surface-fluorinated monoclinic HfO₂(1̄11) (F areal density 18.3 nm⁻²), one impact of a neutral 5 eV F atom, incident along the normal, on a line that passes 1.14 Å from F 1.0 Å above the top and 1.30 Å from Hf 0.5 Å below the top, slab at 0 K; r2SCAN molecular dynamics (remark: not checked against measurements; one trajectory, not a mean); relaxed depth of the F that stays (below the host's highest atom, negative above it) -1.1 Å; number of the slab's bonds left broken (between the atoms that remain, after relaxing) 0.00
bare Si(100), with buckled dimers (p(2×2)), one impact of a neutral 5 eV F atom, incident along the normal, on a line that passes 1.79 Å from Si at the top and 0.84 Å from Si 1.4 Å below the top, slab at 0 K; r2SCAN molecular dynamics (remark: not checked against measurements; one trajectory, not a mean); relaxed depth of the F that stays (below the host's highest atom, negative above it) 2.5 Å; number of the slab's bonds left broken (between the atoms that remain, after relaxing) 1; number of new bonds in the slab (between the atoms that remain, after relaxing) 2